Calculated properties

r2SCAN+rVV10 run on 4-atom magnesium cluster on the (111) surface of platinum, energetically preferred flat adsorption geometry (remark: the program warned about an electronic state) finished: shortest Mg-Mg distance in the cluster = 3.17 Å, distance to the nearest surface Pt atom = 2.51 Å, Bader charge transfer from the cluster to the support (positive when the cluster loses electrons) = 5.14 e, cluster net spin magnetic moment from Hirshfeld analysis = 0.0 μB, cluster–substrate binding energy excluding the relaxation of the detached cluster (positive = bound) = 12.41 eV
r2SCAN+rVV10 run on a 5-atom Mg cluster on Si(100)-(2×1), with one H on each dimer atom, lowest heaped or upright form finished: shortest Mg-Mg distance in the cluster = 2.95 Å, distance to the nearest surface H atom = 2.26 Å, Bader charge transfer from the cluster to the support (positive when the cluster loses electrons) = 2.84 e, cluster net spin magnetic moment from Hirshfeld analysis = 0.0 μB, cluster–substrate binding energy excluding the relaxation of the detached cluster (positive = bound) = 1.93 eV